DFT results

Crystal	Case	Theory	Remark	Result
(0001)-oriented β-Si3N4 surface exposing 6.0 Si-H sites/nm² and 6.0 NH sites/nm²	reaction Si-H* + MoF6 → Si-F* + MoHF5, 1.50 nm² periodic slab model	r2SCAN+rVV10	-	Bader net atomic charge of the reacting Si at the saddle point 3.16 e; Bader net atomic charge of the reacting H at the saddle point -0.42 e; Bader net atomic charge of the reacting Mo at the saddle point 3.02 e; Bader net atomic charge of the reacting F at the saddle point -0.75 e
bare (100) face of TiN	reaction SiH3(NSi2H6) → SiH2(NSi2H6)* + H* at a full inhibitor layer of aniline (bound by aniline → C6H6N* + ½ H2; 4.5 per nm²), 1.78 nm² periodic slab model	r2SCAN+rVV10	-	Bader net atomic charge of the reacting Si at the saddle point 3.06 e; Bader net atomic charge of the reacting H at the saddle point -0.44 e
OH-terminated amorphous Al2O3 (7.2 OH nm⁻²)	reaction O-[C3H9Si]* + WOCl4 → O-WCl4(O[C3H9Si])* at a full inhibitor layer of (dimethylamino)trimethylsilane (bound by SiMe3(NMe2) + H* → SiC3H9* + C2H7N; 2.7 per nm²), 1.11 nm² periodic slab model	r2SCAN+rVV10	one patch of a glass that a learned potential made; the slab has a lower form	Bader net atomic charge of the reacting Si at the saddle point 2.97 e; Bader net atomic charge of the reacting W at the saddle point 2.75 e
α-cristobalite SiO2(101) with 4.9 Si-H per nm²	reaction Si-H* + HfCp(NMe2)3 → Si-NMe2* + HfH(C5H5)(NMe2)2 (HfCp(NMe2)3 = (cyclopentadienyl)tris(dimethylamido)hafnium), 1.63 nm² cell	r2SCAN+rVV10	-	Bader net atomic charge of the reacting Si at the saddle point 3.29 e; Bader net atomic charge of the reacting H at the saddle point -0.57 e; Bader net atomic charge of the reacting Hf at the saddle point 2.32 e; Bader net atomic charge of the reacting N at the saddle point -1.49 e
bare W(110) surface	reaction C8H20NSi* → CH2* + C7H18NSi* at a full inhibitor layer of butyl(dimethylamino)dimethylsilane (bound by SiMe2(nBu)(NMe2) → SiC8H20N* + ½ H2; 2.0 per nm²), 1.48 nm² periodic slab model	r2SCAN+rVV10	-	Bader net atomic charge of the reacting Si at the saddle point 2.49 e; Bader net atomic charge of the reacting C at the saddle point -1.12 e; Bader net atomic charge of the reacting N at the saddle point -1.44 e